First-principles data

PBEsol gives Sc4Ag3Ga (space group P4/mmm) a volume per atom of 19.1 Å3/atom. r²SCAN predicts that PtTe5 (space group P-3m1) has a compression modulus of 22 GPa.